DFT results

When the (001) Y₅GaS₉ surface (P-1) (terminated by 2 S over Y and, on the other side, terminated by S over S and Y) is calculated with r2SCAN+rVV10, the avg. surface energy γs is 0.66 J m-2, the ESS − EV (filled surface states) is 0.31 eV and the mean tensile surface stress averaged over in-plane directions is 0.3 N/m.

When the (001) MnFe₃Si₈ surface (P4/mmm) (terminated by Si over Mn and, on the other side, terminated by Si over Fe, Si, Si, Fe, Si, Si and Fe) is calculated with r2SCAN, the avg. surface energy γs is 2.09 J m-2 and the mean tensile surface stress averaged over in-plane directions is 2.7 N/m.

We ran r2SCAN+U on the (11-20) Bi₂NiTiO₆ surface (R3) (terminated by O over half a plane of O and O and, on the other side, terminated by half a plane of O over O) and found that its avg. surface energy γs is 0.89 J m-2, its unoccupied surface-state position below the conduction band edge is 0.55 eV and its mean tensile surface stress averaged over in-plane directions is 0.3 N/m.

When the (0001) surface of ZrMn6Ge6 (P6/mmm) (ending in 2 Ge over Ge and, on the other side, ending in Ge over 3 Mn) is calculated with r2SCAN, the avg. surface energy γs is 1.54 J m-2 and the mean tensile surface stress averaged over in-plane directions is 1.3 N/m.

When the (110) Cu₂HgSiTe₂Se₂ surface (C2) (terminated by half a plane of Hg over Te and, on the other side, terminated by half a plane of Hg over Se) is calculated with r2SCAN+rVV10, the avg. surface energy γs is 0.50 J m-2 and the mean tensile surface stress averaged over in-plane directions is -0.1 N/m.

When the (010) Cu₂AuGa surface (Pmmn) (terminated by AuGa over 2 Cu and, on the other side, terminated by 2 Cu over AuGa) is calculated with r2SCAN, the avg. surface energy γs is 1.15 J m-2 and the mean tensile surface stress averaged over in-plane directions is 0.9 N/m.

We ran r2SCAN on the (100) HoPdGa surface (Pnma) (terminated by Ho over Ho and, on the other side, terminated by Ga over Pd) and found that its avg. surface energy γs is 1.41 J m-2 and its mean tensile surface stress averaged over in-plane directions is 0.8 N/m.

We ran r2SCAN on the (0001) hexagonal TbPdAl surface (terminated by Tb₃Pd over Pd₂Al₃ and, on the other side, terminated by Pd₂Al₃ over Tb₃Pd) and found that its avg. surface energy γs is 1.60 J m-2 and its mean tensile surface stress averaged over in-plane directions is 0.6 N/m.

We ran r2SCAN+rVV10 on the (001) In₂Te₂Se surface (Cc) (terminated by half a plane of In over Se, 2 Te and 2 In and, on the other side, terminated by half a plane of In over 2 Te, Se and 2 In) and found that its avg. surface energy γs is 0.67 J m-2 and its mean tensile surface stress averaged over in-plane directions is 0.4 N/m.

We ran r2SCAN on the (100) surface of LaPtGa2Al4 (P4/mmm) (ending in LaPtAl2 over Ga2Al2 and, on the other side, ending in Ga2Al2 over LaPtAl2) and found that its avg. surface energy γs is 1.34 J m-2 and its mean tensile surface stress averaged over in-plane directions is 1.8 N/m.

We ran r2SCAN on the (110) ZnBeSe₂ surface (Pna2₁) (terminated by BeSe over BeSe and, on the other side, terminated by Se over Be) and found that its avg. surface energy γs is 0.43 J m-2 and its mean tensile surface stress averaged over in-plane directions is 0.3 N/m.

When the (111) half-Heusler VRuSb surface (terminated by Sb over Ru and, on the other side, terminated by V over Ru) is calculated with r2SCAN, the avg. surface energy γs is 1.87 J m-2 and the mean tensile surface stress averaged over in-plane directions is 0.2 N/m.

We ran r2SCAN on the (11-20) SrNi₂Al₉ surface (P6/mmm) (terminated by 2 Al over 2 Al and SrNi₂Al₃ and, on the other side, terminated by 2 Al over SrNi₂Al₃) and found that its avg. surface energy γs is 1.23 J m-2 and its mean tensile surface stress averaged over in-plane directions is 1.6 N/m.

When the (110) perovskite strontium tantalum oxynitride surface (terminated by Sr₂O₂ over O and, on the other side, terminated by O over Ta₂N₂) is calculated with r2SCAN, the avg. surface energy γs is 1.46 J m-2, the ESS − EV (filled surface states) is 0.73 eV, the unoccupied surface-state position below the conduction band edge is 0.27 eV and the mean tensile surface stress averaged over in-plane directions is 1.8 N/m.

We ran r2SCAN on the (0001) AlB2-type U₂Ti surface (terminated by Ti over 2 U and, on the other side, terminated by 2 U over Ti) and found that its avg. surface energy γs is 2.37 J m-2 and its mean tensile surface stress averaged over in-plane directions is 1.9 N/m.

We ran r2SCAN on the (001) ordered HgGeAs₀.₅P₁.₅ surface (C2) (terminated by half a plane of As over Hg) and found that its avg. surface energy γs is 0.57 J m-2 and its mean tensile surface stress averaged over in-plane directions is 1.7 N/m.

We ran r2SCAN on the (110) ordered Ga₀.₂₅Al₀.₇₅P surface (P-43m) (terminated by Al₂P₂ over GaAlP₂ and, on the other side, terminated by GaAlP₂ over Al₂P₂) and found that its avg. surface energy γs is 1.01 J m-2, its unoccupied surface-state position below the conduction band edge is 0.41 eV and its mean tensile surface stress averaged over in-plane directions is 0.6 N/m.

We ran r2SCAN on the (110) Sc₃AlO surface (Pm-3m) (terminated by ScAlO over 2 Sc and, on the other side, terminated by 2 Sc over ScAlO) and found that its avg. surface energy γs is 1.66 J m-2 and its mean tensile surface stress averaged over in-plane directions is 1.6 N/m.

We ran r2SCAN on the (0001) ThCoGa surface (P-62m) (terminated by Co₂Ga₃ over Th₃Co and, on the other side, terminated by Th₃Co over Co₂Ga₃) and found that its avg. surface energy γs is 1.77 J m-2 and its mean tensile surface stress averaged over in-plane directions is 1.0 N/m.

When the (0001) ZrNiAl-type YPdAl surface (terminated by Y₃Pd over Pd₂Al₃ and, on the other side, terminated by Pd₂Al₃ over Y₃Pd) is calculated with r2SCAN, the avg. surface energy γs is 1.59 J m-2 and the mean tensile surface stress averaged over in-plane directions is 0.6 N/m.

We ran r2SCAN on the (11-21) surface of LaRh3Ga2 (P6/mmm) (ending in LaRh2Ga2 over Rh and, on the other side, ending in Rh over LaRh2Ga2) and found that its avg. surface energy γs is 1.58 J m-2 and its mean tensile surface stress averaged over in-plane directions is 1.5 N/m.

We ran r2SCAN on the (10-11) Y₃ScAl₈ surface (R3m) (terminated by half a plane of Al over Y, 3 Al, Y, Al and Sc and, on the other side, terminated by half a plane of Al over Y, 3 Al and Sc) and found that its avg. surface energy γs is 1.39 J m-2 and its mean tensile surface stress averaged over in-plane directions is 1.5 N/m.

When the (0001) chromium(III) telluride surface (P-31c) (terminated by Cr over 3 Te and, on the other side, terminated by 3 Te over Cr) is calculated with r2SCAN, the avg. surface energy γs is 0.46 J m-2 and the mean tensile surface stress averaged over in-plane directions is 0.4 N/m.

When the (110) Mn₅Ge surface (Cmmm) (terminated by Mn over Mn and Ge and, on the other side, terminated by Mn over Mn, Mn and Ge) is calculated with r2SCAN, the avg. surface energy γs is 1.70 J m-2 and the mean tensile surface stress averaged over in-plane directions is 0.6 N/m.

When the (011) MoRu₆Al₅ surface (Immm) (terminated by half a plane of Ru over Al, Ru, Al, Ru, Al, Ru and Mo and, on the other side, terminated by half a plane of Ru over Al, Ru, Al, Ru and Mo) is calculated with r2SCAN, the avg. surface energy γs is 2.84 J m-2 and the mean tensile surface stress averaged over in-plane directions is 1.9 N/m.

We ran r2SCAN on the (110) surface of AuCu3-type YIn3 (Pm-3m) (ending in YIn over 2 In and, on the other side, ending in 2 In over YIn) and found that its avg. surface energy γs is 0.89 J m-2 and its mean tensile surface stress averaged over in-plane directions is 1.3 N/m.

When the (110) Y₇In₃N₂ surface (Cmmm) (terminated by In over Y and, on the other side, terminated by Y over YN, Y and YN) is calculated with r2SCAN, the avg. surface energy γs is 1.27 J m-2 and the mean tensile surface stress averaged over in-plane directions is 1.2 N/m.

We ran r2SCAN on the (001) La₂RuRh₃P₄ surface (P-4m2) (terminated by La over Rh and, on the other side, terminated by P over RuRh) and found that its avg. surface energy γs is 1.48 J m-2 and its mean tensile surface stress averaged over in-plane directions is 0.3 N/m.

When the (100) L12 TiRh₃ surface (terminated by 2 Rh over TiRh and, on the other side, terminated by TiRh over 2 Rh) is calculated with r2SCAN, the avg. surface energy γs is 2.59 J m-2 and the mean tensile surface stress averaged over in-plane directions is 2.3 N/m.

We ran r2SCAN on the (11-21) HP-LaPdSn surface (terminated by PdSn over La and, on the other side, terminated by 2 Pd over 2 La) and found that its avg. surface energy γs is 0.96 J m-2 and its mean tensile surface stress averaged over in-plane directions is 1.4 N/m.

When the (100) Nb₃Bi surface (Pm-3n) (terminated by Nb over Nb₂Bi and, on the other side, terminated by Nb₂Bi over Nb) is calculated with r2SCAN, the avg. surface energy γs is 1.99 J m-2 and the mean tensile surface stress averaged over in-plane directions is 2.3 N/m.

We ran r2SCAN on the (10-14) Y₄Rh₉Ge₅ surface (R-3m) (terminated by Y over Ge and, on the other side, terminated by Y over RhGe) and found that its avg. surface energy γs is 1.63 J m-2 and its mean tensile surface stress averaged over in-plane directions is 1.7 N/m.